{"compound": "V2Ir3Al", "space_group": "P4/mmm", "method": "GGA-PBEsol", "min. optical phonon freq. at Γ (imag. as negative) [cm⁻¹]": 79.07}
{"compound": "Co3Ni", "space_group": "P63/mmc", "system": "tungsten dopant on a nickel site, 1 out of 6", "method": "vdW-DF-cx", "remark": "doubtful: it includes the strain energy of another functional's geometry", "substitutional energy [eV]": 0.67}
{"compound": "In2Ga4As5Sb", "space_group": "C2", "system": "germanium dopant on an arsenic site (site 1 of 3), 1 out of 10", "method": "GGA-PBEsol", "remark": "doubtful: it relaxed to a cell whose proportions differ from the given one's by over 8%", "substitutional energy [eV]": 0.97}
{"compound": "La2ZrRh4Sb3", "space_group": "P-4m2", "method": "WC", "density of states within about 0.4 eV of the Fermi energy [states/eV per atom]": 0.745}
{"compound": "SrAuP", "space_group": "I-4m2", "system": "neutral interstitial oxygen, 30 atoms per supercell, pure elements as reference", "method": "GGA-PBEsol", "E_form [eV]": -2.74}
{"compound": "RhPt3", "space_group": "P4/mmm", "system": "(110) surface plane, 7.8-Å-thick slab", "method": "r²SCAN", "remark": "doubtful", "density of states within about 0.2 eV of the Fermi energy [states/eV per atom]": 1.696}
{"compound": "layered perovskite K2ZnF4", "system": "neutral zinc monovacancy, 35 atoms per supercell, pure elements as reference", "method": "GGA-PBEsol", "E_form [eV]": 7.17}
{"compound": "Co2NiAl3", "space_group": "P4/mmm", "method": "GGA-PBEsol", "density of states within about 0.2 eV of the Fermi energy [states/eV per atom]": 0.580}
{"compound": "hexagonal GeSb4Te7", "space_group": "P-3m1", "system": "Al substituting for Sb (site 2 of 2), 1 in 16", "method": "HSE", "remark": "doubtful: it includes the strain energy of another functional's geometry", "substitutional energy [eV]": -0.77}
{"compound": "ordered ScTe0.5Se0.5", "space_group": "R-3m", "system": "neutral tellurium monovacancy, calculated in a cell of 28 atoms", "method": "r²SCAN", "density of states within about 0.4 eV of the Fermi energy [states/eV per atom]": 0.630}
{"compound": "CoAl6Ge2", "space_group": "P-62m", "system": "(10-10) surface plane, 17.2-Å-thick slab", "method": "r²SCAN", "density of states within about 0.2 eV of the Fermi energy [states/eV per atom]": 0.264}
{"compound": "TlNO2", "space_group": "P3121", "method": "HSE", "m_e* [m₀]": 1.04}
{"compound": "AuGaBrI3", "space_group": "P1", "method": "r2SCAN+D3(BJ)", "min. optical phonon freq. at Γ (imag. as negative) [cm⁻¹]": 15.05}
{"compound": "Y2Al3Si2", "space_group": "C2/m", "system": "(100) surface, 5.0 Å film", "method": "PET-MAD-S 1.6 (machine-learned potential)", "surface energy σ [J/m2]": 1.22}
{"compound": "Sr4Zn4Bi3AsF4", "space_group": "I4mm", "method": "r2SCAN+D3(BJ)", "remark": "doubtful: it includes the strain energy of another functional's geometry", "SrZnBiF–SrZnAsF mixing energy (P4/nmm endmembers as reference) [meV atom⁻¹]": 11.73}
{"compound": "ScBi3S6", "space_group": "R-3", "method": "HSE", "formation energy per atom [eV/atom]": -0.77}
{"compound": "AgInSe2", "space_group": "R-3m", "method": "HSE", "density of states within about 0.4 eV of the Fermi energy [states/eV per atom]": 0.216}
{"compound": "Cu6BiAsS8", "space_group": "F-43m", "method": "optPBE-vdW", "density of states within about 0.4 eV of the Fermi energy [states/eV per atom]": 0.603, "Cu3AsS4–Cu3BiS4 mixing energy (P-43m endmembers as reference) [meV atom⁻¹]": 11.11}
{"compound": "NiO", "space_group": "P42/mmc", "method": "GGA-PBEsol", "density of states within about 0.4 eV of the Fermi energy [states/eV per atom]": 0.471}
{"compound": "Ga2S3", "space_group": "I41md", "experiment": "Ga2S3 (Cc): band gap = 3.2 eV", "method": "PBEsol+D3", "calculated width of the largest electronic gap close to E_F [eV]": 2.739, "calculated energy gap between occupied and unoccupied states [eV]": 2.739}
{"compound": "HfSnS4", "space_group": "P21/m", "method": "LDA", "remark": "doubtful: it includes the strain energy of another functional's geometry", "formation energy per atom [eV/atom]": -1.07}
{"compound": "MgPdGa", "space_group": "Pnma", "method": "r2SCAN+rVV10+SOC", "calculated band gap [eV]": 0.00}
{"compound": "Zn6Se5Te", "space_group": "P31m", "method": "Stillinger-Weber (force field)", "C44 [GPa]": 28.91, "VRH Poisson's ratio": 0.302, "longitudinal wave velocity of the polycrystalline aggregate [km/s]": 4.581, "v_t (polycrystal) [km/s]": 2.437, "elastic Debye temperature θ_D [K]": 281.9}
{"compound": "phi-AgIn2", "space_group": "I4/mcm", "method": "LDA", "remark": "doubtful", "density of states within about 0.4 eV of the Fermi energy [states/eV per atom]": 0.365}